Simulation summary

orthorhombic K2ZnH4 (Pnma); DFT-r2SCAN; square root of the per-axis mean-square displacement (MSD) of K at 0 K 0.067 Å; square root of the per-axis mean-square displacement (MSD) of Zn at 0 K 0.053 Å; square root of the per-axis mean-square displacement (MSD) of H at 0 K 0.167 Å
cubic Ba2CrTaO6 (Fm-3m); r2SCAN+U; square root of the per-axis mean-square displacement (MSD) of Ba at 0 K 0.033 Å; square root of the per-axis mean-square displacement (MSD) of Cr at 0 K 0.035 Å; square root of the per-axis mean-square displacement (MSD) of Ta at 0 K 0.025 Å; square root of the per-axis mean-square displacement (MSD) of O at 0 K 0.055 Å
orthorhombic Rb2S (Pnma); r2SCAN+rVV10; square root of the per-axis mean-square displacement (MSD) of Rb at 0 K 0.057 Å; square root of the per-axis mean-square displacement (MSD) of S at 0 K 0.066 Å
ThCr2Si2-type LaCo2Si2; DFT-r2SCAN; square root of the per-axis mean-square displacement (MSD) of La at 0 K 0.034 Å; square root of the per-axis mean-square displacement (MSD) of Co at 0 K 0.040 Å; square root of the per-axis mean-square displacement (MSD) of Si at 0 K 0.048 Å
Ruddlesden-Popper K3Zn2F7; DFT-r2SCAN; square root of the per-axis mean-square displacement (MSD) of K at 0 K 0.060 Å; square root of the per-axis mean-square displacement (MSD) of Zn at 0 K 0.041 Å; square root of the per-axis mean-square displacement (MSD) of F at 0 K 0.069 Å
rhombohedral K4HgSb2 (R-3m); r2SCAN+rVV10; square root of the per-axis mean-square displacement (MSD) of K at 0 K 0.073 Å; square root of the per-axis mean-square displacement (MSD) of Hg at 0 K 0.046 Å; square root of the per-axis mean-square displacement (MSD) of Sb at 0 K 0.049 Å
double perovskite Cs2NaInCl6; r2SCAN+rVV10; square root of the per-axis mean-square displacement (MSD) of Cs at 0 K 0.051 Å; square root of the per-axis mean-square displacement (MSD) of Na at 0 K 0.069 Å; square root of the per-axis mean-square displacement (MSD) of In at 0 K 0.040 Å; square root of the per-axis mean-square displacement (MSD) of Cl at 0 K 0.067 Å
Cs3Fe2F9 (P63/mmc); r2SCAN+U; square root of the per-axis mean-square displacement (MSD) of Cs at 0 K 0.048 Å; square root of the per-axis mean-square displacement (MSD) of Fe at 0 K 0.046 Å; square root of the per-axis mean-square displacement (MSD) of F at 0 K 0.071 Å
rhombohedral K2Ta4O11 (R-3c); DFT-r2SCAN; square root of the per-axis mean-square displacement (MSD) of K at 0 K 0.054 Å; square root of the per-axis mean-square displacement (MSD) of Ta at 0 K 0.028 Å; square root of the per-axis mean-square displacement (MSD) of O at 0 K 0.054 Å
perovskite CeScO3; r2SCAN+U; square root of the per-axis mean-square displacement (MSD) of Ce at 0 K 0.034 Å; square root of the per-axis mean-square displacement (MSD) of Sc at 0 K 0.039 Å; square root of the per-axis mean-square displacement (MSD) of O at 0 K 0.059 Å
orthorhombic Cu3NbTe2Se2 (Cmm2); r2SCAN+rVV10; square root of the per-axis mean-square displacement (MSD) of Cu at 0 K 0.049 Å; square root of the per-axis mean-square displacement (MSD) of Nb at 0 K 0.035 Å; square root of the per-axis mean-square displacement (MSD) of Te at 0 K 0.038 Å; square root of the per-axis mean-square displacement (MSD) of Se at 0 K 0.042 Å
monoclinic Ni3Te2 (P2_1/m); DFT-r2SCAN; square root of the per-axis mean-square displacement (MSD) of Ni at 0 K 0.047 Å; square root of the per-axis mean-square displacement (MSD) of Te at 0 K 0.036 Å
trigonal BaZn(SO4)2 (P-3); DFT-r2SCAN; square root of the per-axis mean-square displacement (MSD) of Ba at 0 K 0.039 Å; square root of the per-axis mean-square displacement (MSD) of Zn at 0 K 0.044 Å; square root of the per-axis mean-square displacement (MSD) of S at 0 K 0.042 Å; square root of the per-axis mean-square displacement (MSD) of O at 0 K 0.063 Å
Rb2(N3)I (P4/mbm); r2SCAN+rVV10; square root of the per-axis mean-square displacement (MSD) of Rb at 0 K 0.055 Å; square root of the per-axis mean-square displacement (MSD) of N at 0 K 0.075 Å; square root of the per-axis mean-square displacement (MSD) of I at 0 K 0.049 Å
trigonal Sr3Al2MoO9 (P-3m1); DFT-r2SCAN; square root of the per-axis mean-square displacement (MSD) of Sr at 0 K 0.038 Å; square root of the per-axis mean-square displacement (MSD) of Al at 0 K 0.043 Å; square root of the per-axis mean-square displacement (MSD) of Mo at 0 K 0.029 Å; square root of the per-axis mean-square displacement (MSD) of O at 0 K 0.055 Å
triclinic Nd2Cu(SO4)2(TeO3)2 (P-1); DFT-r2SCAN; square root of the per-axis mean-square displacement (MSD) of Nd at 0 K 0.033 Å; square root of the per-axis mean-square displacement (MSD) of Cu at 0 K 0.042 Å; square root of the per-axis mean-square displacement (MSD) of Te at 0 K 0.035 Å; square root of the per-axis mean-square displacement (MSD) of S at 0 K 0.043 Å; square root of the per-axis mean-square displacement (MSD) of O at 0 K 0.062 Å
trigonal Mg2Mn2Ta2O9 (P-3c1); r2SCAN+U; square root of the per-axis mean-square displacement (MSD) of Mg at 0 K 0.050 Å; square root of the per-axis mean-square displacement (MSD) of Mn at 0 K 0.043 Å; square root of the per-axis mean-square displacement (MSD) of Ta at 0 K 0.028 Å; square root of the per-axis mean-square displacement (MSD) of O at 0 K 0.054 Å
orthorhombic KAuS (Cmcm); r2SCAN+rVV10; square root of the per-axis mean-square displacement (MSD) of K at 0 K 0.067 Å; square root of the per-axis mean-square displacement (MSD) of Au at 0 K 0.042 Å; square root of the per-axis mean-square displacement (MSD) of S at 0 K 0.059 Å
tetragonal Ga2Te5 (I4/m); r2SCAN+rVV10; square root of the per-axis mean-square displacement (MSD) of Ga at 0 K 0.046 Å; square root of the per-axis mean-square displacement (MSD) of Te at 0 K 0.041 Å
double perovskite Ba2ScSbO6; DFT-r2SCAN; square root of the per-axis mean-square displacement (MSD) of Ba at 0 K 0.034 Å; square root of the per-axis mean-square displacement (MSD) of Sc at 0 K 0.039 Å; square root of the per-axis mean-square displacement (MSD) of Sb at 0 K 0.027 Å; square root of the per-axis mean-square displacement (MSD) of O at 0 K 0.058 Å
Mg4TiN4 (P-1); DFT-r2SCAN; square root of the per-axis mean-square displacement (MSD) of Mg at 0 K 0.050 Å; square root of the per-axis mean-square displacement (MSD) of Ti at 0 K 0.036 Å; square root of the per-axis mean-square displacement (MSD) of N at 0 K 0.054 Å
rhombohedral MgSn4Te5 (R-3m); r2SCAN+rVV10; square root of the per-axis mean-square displacement (MSD) of Mg at 0 K 0.069 Å; square root of the per-axis mean-square displacement (MSD) of Sn at 0 K 0.046 Å; square root of the per-axis mean-square displacement (MSD) of Te at 0 K 0.041 Å
orthorhombic Cs2CoCl4 (Pnma); r2SCAN+U+rVV10; square root of the per-axis mean-square displacement (MSD) of Cs at 0 K 0.053 Å; square root of the per-axis mean-square displacement (MSD) of Co at 0 K 0.052 Å; square root of the per-axis mean-square displacement (MSD) of Cl at 0 K 0.072 Å
orthorhombic ZrPdGe (Pnma); DFT-r2SCAN; square root of the per-axis mean-square displacement (MSD) of Zr at 0 K 0.035 Å; square root of the per-axis mean-square displacement (MSD) of Pd at 0 K 0.036 Å; square root of the per-axis mean-square displacement (MSD) of Ge at 0 K 0.037 Å
cubic BaCaAuBi (F-43m); r2SCAN+rVV10; square root of the per-axis mean-square displacement (MSD) of Ba at 0 K 0.042 Å; square root of the per-axis mean-square displacement (MSD) of Ca at 0 K 0.063 Å; square root of the per-axis mean-square displacement (MSD) of Au at 0 K 0.056 Å; square root of the per-axis mean-square displacement (MSD) of Bi at 0 K 0.038 Å
B2 ErZn; DFT-r2SCAN; square root of the per-axis mean-square displacement (MSD) of Er at 0 K 0.036 Å; square root of the per-axis mean-square displacement (MSD) of Zn at 0 K 0.051 Å
Ba2FeRuO6 (Fm-3m); r2SCAN+U; square root of the per-axis mean-square displacement (MSD) of Ba at 0 K 0.034 Å; square root of the per-axis mean-square displacement (MSD) of Fe at 0 K 0.041 Å; square root of the per-axis mean-square displacement (MSD) of Ru at 0 K 0.029 Å; square root of the per-axis mean-square displacement (MSD) of O at 0 K 0.057 Å
orthorhombic Sr2PtH6 (Cmce); DFT-r2SCAN; square root of the per-axis mean-square displacement (MSD) of Sr at 0 K 0.043 Å; square root of the per-axis mean-square displacement (MSD) of Pt at 0 K 0.038 Å; square root of the per-axis mean-square displacement (MSD) of H at 0 K 0.144 Å
orthorhombic YMnO3; r2SCAN+U; square root of the per-axis mean-square displacement (MSD) of Y at 0 K 0.036 Å; square root of the per-axis mean-square displacement (MSD) of Mn at 0 K 0.037 Å; square root of the per-axis mean-square displacement (MSD) of O at 0 K 0.055 Å
strontiofluorite (SrF2); DFT-r2SCAN; square root of the per-axis mean-square displacement (MSD) of Sr at 0 K 0.039 Å; square root of the per-axis mean-square displacement (MSD) of F at 0 K 0.063 Å
monoclinic Ag2In2SiS6 (Cc); DFT-r2SCAN; square root of the per-axis mean-square displacement (MSD) of Ag at 0 K 0.057 Å; square root of the per-axis mean-square displacement (MSD) of In at 0 K 0.043 Å; square root of the per-axis mean-square displacement (MSD) of Si at 0 K 0.049 Å; square root of the per-axis mean-square displacement (MSD) of S at 0 K 0.055 Å
K2B2Se7 (C2/c); r2SCAN+rVV10; square root of the per-axis mean-square displacement (MSD) of K at 0 K 0.069 Å; square root of the per-axis mean-square displacement (MSD) of B at 0 K 0.061 Å; square root of the per-axis mean-square displacement (MSD) of Se at 0 K 0.048 Å